Within SevenNet-l3i5 (machine-learned potential), tetragonal Ti2ZrHfN4(100) surface (I4/mmm) (t_film = 6.6 Å) is found to have a surface energy γ of 1.45 J m⁻². monoclinic NbLiO3(001) surface (C2/c) (t_film = 4.9 Å) was studied in GGA-PBEsol, where its surface energy γ equals 1.64 J m⁻². The (010) surface of SnGeSeTe (R3m) (8.4 Å film) was studied in MACE-MPA-0 (machine-learned potential), where its surface energy γ equals 0.22 J m⁻². Within PW91, the (111) surface of Fe (Fm-3m) (13.8 Å film) (remark: doubtful: it includes the strain energy of another functional's geometry) is found to have a surface energy γ of 2.72 J m⁻². In the lab, Fe (δ, Im-3m) shows a mean surface energy of 1.91 J/m² (at melting point, in argon, zero creep). The (110) surface of LaNiSi (I41md) (5.8 Å film) was studied in r²SCAN, where its surface energy γ equals 1.22 J m⁻². Within PET-MAD-S 1.6 (machine-learned potential), rhombohedral Ga2NAs(11-20) surface (R3m) (t_film = 7.2 Å) is found to have a surface energy γ of 0.26 J m⁻². Within GGA-PBEsol, tetragonal NiPtLaSi2(100) surface (I4mm) (t_film = 6.3 Å) is found to have a surface energy γ of 1.52 J m⁻². orthorhombic NbTaAsP(100) surface (Imm2) (t_film = 10.1 Å) was studied in GGA-PBEsol, where its surface energy γ equals 2.68 J m⁻². hexagonal TaHfN2(11-20) surface (P-6m2) (t_film = 6.0 Å) was studied in PET-OMAD-S (machine-learned potential), where its surface energy γ equals 2.48 J m⁻². Within DFT-LDA, rhombohedral ScRbO2(11-20) surface (R-3m) (t_film = 6.4 Å) is found to have a surface energy γ of 0.98 J m⁻². trigonal AlGaN2(11-20) surface (P3m1) (t_film = 9.5 Å) was studied in PET-OMAD-S (machine-learned potential), where its surface energy γ equals 2.08 J m⁻². The (100) surface of SrAg2Si2 (I4/mmm) (6.5 Å film) was studied in GGA-PBEsol (remark: doubtful: it includes the strain energy of another functional's geometry), where its surface energy γ equals 1.22 J m⁻². cubic BiMg3(111) surface (Pm-3m) (t_film = 13.2 Å) was studied in GGA-PBEsol, where its surface energy γ equals 0.51 J m⁻². orthorhombic ZnHg2Te3(010) surface (Imm2) (t_film = 13.8 Å) was studied in Stillinger-Weber (force field), where its surface energy γ equals 0.44 J m⁻². Within MACE-MPA-0 (machine-learned potential), monoclinic TiHfO4(100) surface (P2_1) (t_film = 4.9 Å) is found to have a surface energy γ of 1.00 J m⁻². Within GGA-PBE, tetragonal MnLiAs(100) surface (P4/nmm) (t_film = 9.6 Å) (remark: not the ground state; doubtful: it includes the strain energy of another functional's geometry) is found to have a surface energy γ of 0.68 J m⁻². Within PET-OMat-S (machine-learned potential), tetragonal NiFeYSi2(100) surface (I-4m2) (t_film = 5.8 Å) is found to have a surface energy γ of 1.89 J m⁻². The (110) surface of Fe3Co2Ni (P4/mmm) (4.0 Å film) was studied in EAM (force field), where its surface energy γ equals 1.69 J m⁻². Within GGA-PBE, tetragonal AlGa4As5(100) surface (I-4) (t_film = 18.2 Å) is found to have a surface energy γ of 0.88 J m⁻². trigonal Al2GaAs3(11-20) surface (P3m1) (t_film = 10.1 Å) was studied in DFT-LDA (remark: doubtful: it includes the strain energy of another functional's geometry), where its surface energy γ equals 0.87 J m⁻². Within DFT-LDA, corundum-type Ga2O3(0001) surface (t_film = 9.0 Å) (remark: doubtful: it includes the strain energy of another functional's geometry) is found to have a surface energy γ of 1.57 J m⁻². Within SevenNet-l3i5 (machine-learned potential), the (11-20) surface of MoP (P-6m2) (4.9 Å film) is found to have a surface energy γ of 1.62 J m⁻². tetragonal LaSi2TaO8(100) surface (I-4m2) (t_film = 3.4 Å) was studied in GGA-PBEsol, where its surface energy γ equals 0.88 J m⁻². monoclinic ZnCdSb3I(010) surface (Cc) (t_film = 5.0 Å) was studied in DFT-LDA, where its surface energy γ equals 0.41 J m⁻².